## Cu2CdSiS2Se2 (C2), strained +1.5% in shear between [100] and [010]
r2SCAN+D4+SOC results
m_h* (harmonic average over directions): 0.428 m0
strain energy: 0.573 meV/atom
tangential stress: 0.601 GPa